DFT results

Formula & Space group & Functional & Volume [Å³ per atom] \\
\hline
SbBrF2 & Pca2_1 & r2SCAN+D4 & 22.5 \\
TiTa4B10 & C2/m & r2SCAN & 9.4 \\